Simulation summary

Compound, Space group, Theory, Bulk modulus B0 [GPa]
RuBe3, I4/mmm, r2SCAN meta-GGA, 189
LaCoSb2, P4/nmm, DFT-LDA, 83
InSbSe3, C2/m, r2SCAN+rVV10, 28
NiMnAl2O6, R3, r2SCAN+U, 236
Sc4Mo5C9, P-6m2, r2SCAN meta-GGA, 264
PaSn4, I4/m, DFT (PBEsol), 79
MgBeS2, Pca21, r2SCAN meta-GGA, 76
SnV6O12, R-3, r2SCAN meta-GGA, 222
SrCuSi, P6_3/mmc, r2SCAN meta-GGA, 63
NaAgCo2O4, P-3m1, r2SCAN+U, 172
Li4Al2Ti5Nb4O25, P1, r2SCAN meta-GGA, 168
Li4CuZnSi2, P-4m2, DFT (PBEsol), 68
CuTiF6, P2/c, r2SCAN+U+rVV10, 35
Sn5P12S5, P21, r2SCAN+rVV10, 28
LaBi2, C2/m, r2SCAN+rVV10, 54
Na3TaNb2O6, P-6m2, r2SCAN meta-GGA, 165